{"compound": "Y2Zn17", "space_group": "No. 166", "system": "(0001)-plane biaxial strain: +2.4%", "method": "DFT (r2SCAN)", "remark": "doubtful: two programs disagree under PBEsol", "index of refraction n for 589 nm light": 4.035}
{"compound": "rutile RuO2", "system": "[100]–[001] shear strain: +6.75%", "method": "DFT (PBEsol)", "index of refraction n for 589 nm light": 0.802, "index of refraction n for 193 nm light": 2.217}
{"compound": "B2 ScRh", "method": "DFT (PBEsol)", "remark": "doubtful: two programs disagree under PBEsol", "index of refraction n for 589 nm light": 1.788, "k at 193 nm": 2.532}
{"compound": "Ag2HgSnS3Se", "space_group": "No. 6", "method": "DFT (r2SCAN)", "remark": "doubtful", "index of refraction n for 589 nm light": 2.565}